[r²SCAN] tetragonal Bi2 Fe1 O6 (P42/mnm): magnetization M = 0.00 μB/atom